Computed values

We ran r2SCAN on Zr substituting for Ta in TaMo6 [R-3] (1 in 5) and found that its unit-cell parameter a is 11.86 Å, its unit-cell edge length c is 2.761 Å, its ⟨dNN⟩ (dopant site, 8-fold coordination) is 2.790 Å and its relative variation of the volume per atom is 0.505 %. We ran r2SCAN+rVV10 on a two-dimensional crystal of monoclinic CoI3 [C2/m] (2 layers thick) and found that its cleavage energy is 0.27 J m-2. We ran PBEsol on monoclinic Al2CoSi2 [C2/m] and found that its Debye temperature from elastic wave velocities is 542.5 K. When the (100) surface of RaSr2F6 [I4/mmm] (6.3 Å film) is calculated with HSE06, the calculated min. direct gap is 6.763 eV. When Pb substituting for Sb (next to 1 Co, 1 Rh and 2 Sb) in rhombohedral Co3RhSb12 [R-3] (1/24 substitution) is calculated with rVV10 (remark: doubtful: it includes the strain energy of another functional's geometry), the substitution energy E_sub is 0.72 eV. We ran optB88-vdW on monoclinic Pt2ZrSe4Te2 [Cm] and found that its calculated band gap is 0.00 eV. We ran GW (G0W0@r2SCAN) on Ga substituting for Ti in orthorhombic TiNaCsO3 [Cmcm] (1/8 substitution) and found that its calculated largest gap near EF is 4.156 eV and its calculated E_LUMO − E_HOMO is 1.698 eV. We ran PET-OMat-S (machine-learned potential) on monoclinic CrMo2Nb3C5N [Cm] (remark: not the ground state) and found that its bulk modulus is 264 GPa. When a neutral Hf vacancy (17-fold site) in Hf3Cu6Ga5 [C2/m] (28-atom cell) is calculated with mBEEF, the electronic DOS in a window of about ±0.4 eV centered on the Fermi energy is 0.437 states/eV per atom. We ran r2SCAN on tetragonal Al2BaPo4 [I422] and found that its mean atomic volume is 38.6 Å³ per atom. When cubic SnC2N4 [Pn-3m] is calculated with PBEsol, the optical transition energy (median) is 6.676 eV. When φ-In2Ag is calculated with r2SCAN (remark: doubtful: the k-mesh, or the interpolation on it, may be too coarse), the unit-cell parameter a is 6.828 Å and the unit-cell edge length c is 5.786 Å. In experiments on it, a = 6.883, c = 5.615 Å (CuAl2 type).